Simulation summary

At the rev-vdW-DF2 level, the reaction SiCl3CH2CHCH2* → SiCl2CH2CHCH2* + Cl* on Ni/Si-terminated NiSi(010) (axes b < a < c) (remark: the saddle is mainly another motion than the bond's breaking) shows a Si-Cl distance in the transition state (breaking bond) of 2.10 Å, a magnitude of the transition state's imaginary frequency (rigid slab) of 76 cm-1, a net Bader charge on the adsorbate in the transition state of -1.40 e and a zero-point correction to the forward barrier of -0.03 eV.
At the rev-vdW-DF2 level, Si2Cl6* dissociation to SiCl2SiCl3* + Cl* on the (110) face of Si-terminated Mo3Si carrying 3.0 PF3 per nm² (1.35 nm² of surface per periodic cell) (remark: the layer rearranges into a higher form than its reference, and a lower one may exist) shows a Si-Cl distance in the transition state (breaking bond) of 2.37 Å, a magnitude of the transition state's imaginary frequency (rigid slab) of 17 cm-1, a net Bader charge on the adsorbate in the transition state of -0.59 e and a zero-point correction to the forward barrier of -0.03 eV.